## bixbyite In2O3 in Ia-3, Hf on In's site next to Mg on In's site, charge +1, spin 1/2, on the In site with 6 O at a mean 2.18 Å and the In site with 6 O at a mean 2.19 Å, about C1 symmetry, nucleus: In with 6 O at 2.12 to 2.32 Å, 4.82 Å from the atom with the most spin
PBEsol on HSE06 geometries results
remark: the isotropic part lacks core polarization
indium-115 isotropic HFC constant: -73.8 MHz
axial hyperfine parameter b for indium-115 (with A∥ = a + 2b): 2.71 MHz